Calculated properties

Crystal  Space group  System  Functional  ²⁷Al quadrupolar coupling constant [MHz]  ∫(ρ↑ − ρ↓) dV over the atom's Voronoi cell [electrons]
AlN  -  substitutional Mo impurity at the Al site, charge -1, spin 2, about C1 symmetry, nucleus: Al with 4 N at 1.82 to 1.90 Å, 3.19 Å from the atom with the most spin  PBEsol on HSE06 geometries  -4.50  0.043
alpha-Al2O3  #167  substitutional Be impurity at the Al site, charge 0, spin 1/2, about C1 symmetry, nucleus: Al with 6 O at 1.82 to 1.97 Å, 1.87 Å from the atom with the most spin  DD-PBE0 on HSE06 geometries  -2.30  -0.008